Calculated properties

We ran PBEsol on HSE06 geometries on the (Ge_Al–Ca_Al) defect complex in wurtzite aluminum nitride (charge +1, spin 1/2, about C1 symmetry, nucleus: Al with 4 N at 1.86 to 1.90 Å, 1.9 Å from the atom with the most spin, the higher in isotropic coupling's size of 2 such) (remark: the isotropic part lacks core polarization) and found that its ²⁷Al isotropic hyperfine coupling constant is -19.9 MHz and its ²⁷Al anisotropic hyperfine constant b (A∥ = a + 2b) is 0.47 MHz.